crystal & symmetry & case & functional & remark & result \\
\hline
amorphous Si3N4 with 4.3 NH2 and 4.3 NH per nm² & - & reaction RuO4 → RuO4* (in which the surface's Si-N bond parts) at a full inhibitor layer of CF3COOH (bound by CF3COOH + NH2* → C2O2F3* + NH3; 3.4 per nm²), 1.16 nm² cell, gas at 10 Pa & transition-state theory on r2SCAN+rVV10 & not checked against measurements; from a constrained structure, not a true saddle; its edge-sharing tetrahedra may be unusually reactive; one patch of a glass that a learned potential made; the final products' energy is unknown; the slab has a lower form; with estimated vibrations & log10(net TOF / s⁻¹) at 150 °C, without competing reactions -35.1; log10(net TOF / s⁻¹) at 250 °C, without competing reactions -28.2; log10(net TOF / s⁻¹) at 350 °C, without competing reactions -23.5 \\
fluorite-type LuH₂ & Fm-3m, No. 225 & geometry optimized at the r²SCAN level & LAK + Boltzmann transport with a constant relaxation time & the same calculation in r2SCAN missed its lab check on Hall coefficients for a constant mean free path & weak-field ordinary Hall coefficient at 295 K 0.028 ×10⁻¹⁰ m³/C \\
gas-phase electron-impact dissociative ionization PbH₃ + e⁻ → H⁺ + PbH₂ + 2e⁻ & - & - & B2GP-PLYP-D3(BJ)//ωB97X-D3(BJ) & not checked against measurements & reaction threshold energy from thermochemistry at 0 K 14.78 eV \\
a-In-Zn-O (cation ratio In:Zn = 1:1) & - & O atom (bonded to 2 In and 2 Zn; 2.86 Å from the defect) at an O vacancy holding one H (charge +1; as H on metal; the missing O was bonded to 2 In and 1 Zn; nearest metals Zn at 1.9 Å, In at 1.9 Å, In at 2.1 Å, Zn at 3.4 Å and Zn at 3.5 Å) & HSE06 on r2SCAN geometries & such values missed their lab check; a learned potential made the glass & ¹⁷O quadrupole coupling constant (C_Q) -3.03 MHz \\
amorphous SiO₂ with 4.1 OH per 100 Å² of surface & - & reaction O-H* + HfCp(NMe2)3 → O-Hf(C5H5)(NMe2)2* + HNMe2 (HfCp(NMe2)3 = (cyclopentadienyl)tris(dimethylamido)hafnium) at a full inhibitor layer of methanesulfonic acid (bound by MeSO3H + OH* → CH3SO3* + H2O; 3.4 per nm²), cell footprint 1.45 nm², gas pressure set to 10 Pa & transition-state theory on optB88-vdW//r2SCAN+rVV10 & not checked against measurements; a spectator ligand has slipped on or left its metal; from a constrained structure, not a true saddle; one patch of a glass that a learned potential made; the slab has a lower form; with estimated vibrations & log10(net TOF / s⁻¹) at 150 °C, without competing reactions -21.4; log10(net TOF / s⁻¹) at 250 °C, without competing reactions -18.3; log10(net TOF / s⁻¹) at 350 °C, without competing reactions -16.2 \\
Al & Fm-3m & S on Al's site at the 1/2⟨110⟩ edge dislocation, Burgers vector 1/2⟨110⟩, line along ⟨112⟩, glide plane (111), one defect per 9.8 Å of line & DFT-PBEsol & - & distance between S and its closest neighboring atom in the bulk 2.41 angstrom; q_Löwdin(S), bulk -0.08 e \\
SrTiO₃-based perovskite alloy with 1 Na on the Sr sublattice and 1 F on the O sublattice per 8 formula units & - & lowest-energy configuration found, zero stress, space group Cm, pseudocubic axes with a ≤ b ≤ c & DFT (LDA) & not checked against measurements; omits the quantum motion that keeps real SrTiO3 non-polar; includes local shifts around the defects & mean polar off-centring of titanium along the a axis 0.008 angstrom; avg. Ti polar shift ∥ b 0.052 angstrom; avg. Ti polar shift ∥ c 0.052 angstrom \\
cubic Li₂AuTl & F-43m, No. 216 & geometry optimized at the r²SCAN level & PBEsol + Boltzmann transport with a constant mean free path & not checked against measurements; the lattice has imaginary phonons at 295 K in one or more functionals & orbital MR (B ⊥ I, Bλ = 100 T nm, three-axis average) 0.28 %; orbital MR (B ⊥ I, Bλ = 1000 T nm, three-axis average) 15 %; orbital LMR at B × MFP = 100 T nm (mean of three axes) 0.20 %; orbital LMR at B × MFP = 1000 T nm (mean of three axes) 9.8 % \\
polar orthorhombic (Pca21) Hf0.75Zr0.25O2 with uncompensated vacancies on 4.69% of the O sites & - & stress-free, one quasi-random Hf24Zr8O61 cell & DFT-HSE06 & not checked against measurements & theoretical E_gap (counting any defect levels) 1.69 eV \\
reaction Ir(EtCp)* → Ir(cyclo[C(CHCH3)CHCHCHCH])* + H* on Al/Ir-terminated IrAl(110) & - & - & optB88-vdW//rev-vdW-DF2 & this method puts whole depositions too far uphill & ΔEr (each adsorbed species calculated separately) 0.12 eV \\
monolayer MoS₂ capped with amorphous Al₂O₃ & - & mean line of the regular O atoms inside the amorphous Al2O3 in a stack & HSE06 ΔSCF on HSE06+D3(BJ) geometries & one small model of the interface & core-level O 1s binding energy (from the valence band maximum of monolayer MoS2, calibrated to one measured line) 529.27 eV \\
aqueous conversion of [Ge(C4H3O6)(OH)3]²⁻ (trigonal bipyramidal, singlet, ligand bound by 1 alcohol O and 1 carboxyl O, protonated at alcohol O) to [Ge(C4H3O6)(OH)3(H2O)]²⁻ (octahedral, singlet, ligand bound by 1 alcohol O and 1 carboxyl O, protonated at alcohol O) & - & balanced by liquid water; ligand, in any protonation state: L-tartrate & ωB97M-V/SMD//B3LYP-D4 with no outer waters & not checked against measurements & standard Gibbs free energy change at 25 °C 29.8 kJ/mol \\
monoclinic HfO₂ & P2₁/c, No. 14 & Fe substitutional on Hf (Fe_{Hf}), net spin moment: 5 μB for charge +1, 4 μB for charge 0 & DFT-HSE06 & the spin is unsure; the host also self-traps holes; from an extrapolated curve; such barriers missed their lab check, and real ones can be far lower & Eb,p (classical, CC diagram, q = 0 before capture) 0.05 eV; Marcus hole-capture barrier, q = 0 0.06 eV \\
monoclinic ordered Hf₀.₅Zr₀.₅O₂ & Pc, No. 7 & F substitutional on O (F_{O}), polar orthorhombic phase, Hf and Zr in alternate (001) planes, charge 0, spin 1/2, on the O site with 1 Hf and 2 Zr at a mean 2.11 Å, about C1 symmetry, nucleus: Zr with 7 O at 2.07 to 2.22 Å, 3.33 Å from the atom with the most spin & DFT-HSE06 & hardly checked against measurements for such a metal; much of the isotropic part may be the PAW potential's error; the isotropic part is numerically unsure by about 3 MHz; the orbital term is left out, and may be large; the isotropic part lacks core polarization & ⁹¹Zr Fermi contact term A_iso 19.0 MHz \\
low-density a-InGaZnO₄ model with ρ = 5.53 g·cm⁻³ & - & O atom (bonded to 1 Ga and 2 Zn; 2.76 Å from the defect) at interstitial H (charge +1; as a hydroxyl; nearest metals Ga at 2.3 Å, Ga at 2.3 Å, Zn at 2.5 Å, In at 2.9 Å and In at 3.0 Å) & HSE06 on r2SCAN geometries & such values missed their lab check; a learned potential made the glass; includes a lasting rearrangement of the glass & ¹⁷O quadrupole coupling constant (C_Q) 5.08 MHz \\
the gas-phase dissociative ionization e⁻ + SiCpCl2 → SiCpCl⁺ + Cl + 2 e⁻ & - & - & B2GP-PLYP-D3(BJ)//ωB97X-D3(BJ) & not checked against measurements & reaction threshold energy from thermochemistry at 0 K 10.64 eV \\
gas-phase reaction ZrEt4 + H2S → ZrEt3(SH) + C2H6 & - & - & CCSD(T)//PBE0-D3(BJ) & not checked against measurements & reaction enthalpy change, ΔH_rxn (298 K) -158.0 kJ/mol \\
wurtzite ZnO & - & (0001) film at -3% biaxial strain, uniform polarization reversal through the layered hexagonal structure & DFT-r2SCAN & the same calculation in r2SCAN+rVV10 missed its lab check; real films switch at far lower fields & intrinsic coercive field from max. dE/dP along the path, forward switching 47.4 MV/cm; intrinsic switching field from the maximum slope of the energy path, backward 47.4 MV/cm \\
Si(111) with each surface Si atom capped by one hydrogen atom & - & reaction Si-H* + AlCl3 → Si-AlCl2* + HCl (ligand exchange on a hydrogen-ended surface), simulation cell of area 1.15 nm² & transition-state theory on HSE06-D3(BJ)//r2SCAN+rVV10 with a ωB97M-V cluster correction & not checked against measurements & lg(k/s⁻¹) for passage over the barrier from the adsorbed state at 300 °C -2.5; lg(k/s⁻¹) for passage over the barrier from the adsorbed state at 400 °C -0.2 \\
amorphous indium gallium zinc oxide with an atomic ratio of In:Ga:Zn = 5:1:3 & - & In atom (bonded to 5 O; 3.68 Å from the defect) at an O vacancy (charge 0; the missing O was bonded to 3 In and 1 Zn; nearest metals In at 1.7 Å, In at 1.9 Å, Zn at 2.2 Å, In at 2.7 Å and In at 3.5 Å) & LAK on r2SCAN geometries & such values missed their lab check, which had only other elements; a learned potential made the glass & quadrupole coupling constant C_Q of ¹¹⁵In -167 MHz \\
CH₄(ads) → CH₃(ads) + H(ads) on Ir(111) at a CH₃C precoverage of 5.8 nm⁻² & - & A = 1.03 nm² & optB88-vdW//rev-vdW-DF2 & not checked against measurements & ΔEr (each adsorbed species calculated separately) 0.25 eV \\
reaction MoCp(CO)2(NO)* → Mo(CO)2(NO)* + (Cp)* on Mo(321) & - & - & harmonic transition-state theory on rev-vdW-DF2 & this method missed its lab check on barriers; it probably has a faster way to split; only an estimate, as no saddle converged; further bonds break past the saddle & log10 of the forward rate constant in s⁻¹ at 200 °C 1.5; log10 of the forward rate constant in s⁻¹ at 300 °C 3.9; log10 of the forward rate constant in s⁻¹ at 400 °C 5.5; log10 kb (s⁻¹ per site, unit coverages) at 300 °C -3.9; log10 γ at 300 °C, γ = reaction probability per gas-surface collision 0.0 \\
Si(001)-(2×1):H with one Sb atom in the nearest like top-layer position not directly bonded to the reaction site, which is itself not part of the H coverage & - & reaction Cl* + H* → HCl(g) (recombinative desorption) at neighbouring atoms of two dimers in one row (Si-Cl and Si-H), Sb with no H attached, in-plane cell area 2.36 nm2 & transition-state theory on r2SCAN+rVV10 & this method missed its lab check on barriers; the products lie above the transition state & log10 of the rate constant in s⁻¹ at 400 °C -8.1; log10 of the rate constant in s⁻¹ at 600 °C -3.0; log10 of the rate constant in s⁻¹ at 800 °C 0.2; log10 of the rate constant in s⁻¹ at 1000 °C 2.4 \\
amorphous In-Ga oxide (In:Ga = 1:1) & - & O atom (bonded to 1 In and 2 Ga; 3.16 Å from the defect) at interstitial H (charge -1; as a hydroxyl; nearest metals In at 2.6 Å, In at 2.7 Å, Ga at 2.8 Å, In at 2.8 Å and In at 3.0 Å) & LAK on r2SCAN geometries & such values missed their lab check; a learned potential made the glass; the structure isn't a minimum in HSE06; metals trap two of the electrons, and in HSE06 such forms are almost never as stable as charge +1; includes a lasting rearrangement of the glass & ¹⁷O quadrupole coupling constant (C_Q) 4.34 MHz \\
gaseous SiF2BrI & - & name: bromodifluoroiodosilane & r2SCAN-D4//ωB97X-D3(BJ) & not checked against measurements & adiabatic electron affinity 1.32 eV; anion vertical detachment energy 2.82 eV \\
clean AlN(10-10) surface & - & O atom (bonded to H and C, and to Al of the surface) of intact adsorbed MeOH, surface coverage 1.08 nm⁻² & HSE06 ΔSCF on r2SCAN+rVV10 geometries & its lab check passed, but had no case like this; at best metastable, as a reacted form is lower & O 1s BE (vs. E_vac of the adsorbate-free surface, one-point calibration to experiment) 539.88 eV \\
acetylacetone (enol) adsorbed on Ge(100)-(2×1), with one OH and one H on each dimer, and every OH on the same side of the row & - & coverage 0.78 per nm², intact & HSE06-D3//r2SCAN+rVV10 & not checked against measurements & adsorption energy, defined as E(adsorbate/surface) − E(surface) − E(free adsorbate) -0.70 eV \\
the gas-phase dissociative ionization e⁻ + TaO(OMe) → Ta(OMe) + O⁺ + 2 e⁻ & - & - & CCSD(T)//ωB97X-D3(BJ) & not checked against measurements; spin-contaminated & reaction threshold energy from thermochemistry at 0 K 21.70 eV \\
W_Si in PtSi(011) (Si termination, depth 5.1 Å) & - & indices refer to a cell with b < a < c & rev-vdW-DF2 & - & height of W relative to the top atomic plane of the clean surface -4.94 angstrom; off-center displacement of W 0.44 angstrom; nearest-neighbor W–Pt distance 2.53 angstrom; nearest-neighbor W–Si distance 2.56 angstrom; net Bader charge of W 0.97 e; largest host-lattice atomic displacement u_max 0.59 angstrom \\
gas-phase dissociation MoCl2(PMe3)2 → MoCl(PMe3)2 + Cl & - & - & B2GP-PLYP-D3(BJ)//ωB97X-D3(BJ) & not checked against measurements; a ground state's spin is unsure & BDE(0 K) 4.53 eV \\
Ag substituting for one Cu atom at a depth of 3.5 Å in Al-terminated θ-CuAl₂(001) & - & - & RPBE on rescaled rev-vdW-DF2 geometries & the same calculation in rev-vdW-DF2 missed its lab check on pure metals & ΔE_sub (Ag from Ag(s), Cu to Cu(s)) 0.80 eV \\
gas-phase dissociative electron attachment e⁻ + AsH2(iPr) → AsH(iPr)⁻ + H & - & - & r2SCAN-D4//ωB97X-D3(BJ) & not checked against measurements & reaction threshold energy from thermochemistry at 0 K 2.04 eV \\